First-principles data

| Crystal | Space group | System | Method | Remark | Result |
|---|---|---|---|---|---|
| RhSi | Pnma | 0.2 at.% excess Rh | r²SCAN + transition-state theory with r²SCAN vibrations | this method missed its lab check on diffusion in compounds; a lower path may exist | activation energy for net-transport (not tracer) diffusion of Si along the a axis at 300 °C 1.51 eV; lg D of Si parallel to a at 100 °C, mass-transport diffusivity rather than tracer diffusivity, D in cm² s⁻¹ -26.0; lg D of Si parallel to a at 300 °C, mass-transport diffusivity rather than tracer diffusivity, D in cm² s⁻¹ -18.9; lg D of Si parallel to a at 400 °C, mass-transport diffusivity rather than tracer diffusivity, D in cm² s⁻¹ -16.9; pre-exponential factor of the net-transport (not tracer) diffusion coefficient of Si along a 2e-06 cm²/s; activation volume of the non-tracer, net-transport diffusivity of Si in the [100] direction 0.63 atomic volumes |
| free-standing (0001) film of 5 cation layers cut from layered hexagonal (P63/mmc) ZnO | - | clean slab, indexed to a 3.4 × 3.4 × 4.4 Å bulk cell | one-shot HSE06 on r²SCAN+rVV10 orbitals and geometries | not checked against measurements | surface formation energy (mean of both faces) 0.38 J/m^2; E − E_bulk(wurtzite, P63mc) 225.5 meV per cation; energy of the crystal that it was cut from relative to the bulk wurtzite (P63mc) phase 130.2 meV per cation |
| hexafluorobutadiene adsorbed on bare Pt(111) | - | undissociated, 0.94 molecules/nm² | r²SCAN+rVV10 | - | shortest C-Pt bond length between adsorbate and surface 2.02 angstrom; largest-magnitude change in C-C bond length on adsorption (signed) 0.208 angstrom; maximum adsorption-induced C–F bond length change 0.048 angstrom |
| bare Ru(0001) slab | - | reaction BuNH2 → C4H10N* + H* (by C-H scission; BuNH2 = butylamine), slab cell with a surface area of 1.01 nm² | r²SCAN+rVV10 | not checked against measurements | energy change of reaction from isolated reactants to adsorbed products -2.12 eV |